First-principles data

Task: estimate the r2SCAN result for intermetallic Sc3Pt2Au3 (space group #189).
Answer: bulk modulus 129 GPa

Q: What does r2SCAN+rVV10 give for CsTmSiS4 (space group P212121) (remark: 4f levels left out)?
A: The gap slope with pressure is -29.9 meV/GPa, the calculated gap slope with log volume is 0.88 eV, the calculated least direct gap slope with log volume is 0.91 eV and the hydrostatic bulk modulus is 29.5 GPa.

Q: What does r2SCAN give for intermetallic RhZn13 (space group #12)?
A: The elastic constant (C46) is -1.6 GPa.

Task: estimate the r2SCAN+rVV10 result for ordered Sn0.25Ge0.75Cl2 (space group #1).
Answer: volume 32.2 Å³ per atom

Q: What does r2SCAN give for YAuP2 (space group P4/nmm)?
A: The states at the Fermi level per eV per atom of its element (Y 4d) is 0.13, the states at the Fermi level per eV per atom of its element (Au 5d) is 0.071 and the states at the Fermi level per eV per atom of its element (P 3p) is 0.29.

Q: What does r2SCAN give for NbFe6Al6 (space group Immm)?
A: The formation energy is -0.27 eV per atom.

Task: estimate the r2SCAN result for Nb2W8Mo (space group C2/m).
Answer: elastic constant (C11) 494 GPa, elastic constant (C12) 180 GPa, elastic constant (C13) 184 GPa, elastic constant (C22) 497 GPa, elastic constant (C23) 182 GPa and elastic constant (C33) 493 GPa

Q: What does r2SCAN give for W2Mn2Fe2GaAl (space group P-4m2)?
A: The sizes of spin moments (with spin-orbit coupling, Mn) is 2.45 μB and the sizes of spin moments (with spin-orbit coupling, Fe) is 2.34 μB.

Task: estimate the r2SCAN shifted to the HSE06 gap result for K2LaPrO4 (potassium lanthanum praseodymium oxide) (space group #10).
Answer: refractive index at 589 nm (perpendicular to the ab plane) 1.81, refractive index at 589 nm (along b) 1.91 and refractive index at 589 nm (along a) 1.91

Q: What does r2SCAN give for U2IrC2 (uranium iridium carbide) (space group #139)?
A: The plasma frequency is 2.82 eV, the rms Fermi velocity is 2.66 ×10⁵ m/s, the resistivity times mean free path is 20.4 ×10⁻¹⁶ Ω m², the lowest plasma frequency is 1.70 eV, the highest plasma frequency is 3.24 eV and the resistivity times mean free path along best axis is 17.2 ×10⁻¹⁶ Ω m².

Task: estimate the r2SCAN result for intermetallic LaPtCu4 (space group #216).
Answer: volume 15.3 Å³ per atom

Q: What does r2SCAN+rVV10 give for Rb2YCl5 (space group Pnma)?
A: The volume is 28.2 Å³ per atom.